First-principles data

r2SCAN meta-GGA predicts that a (100)-oriented surface of orthorhombic FeS₂ (8.8-Å-thick slab) (remark: doubtful) has a work function of 4.75 eV. mBEEF predicts that a (100)-oriented surface of CrRh (No. 65) (5.7-Å-thick slab) has a work function of 4.67 eV.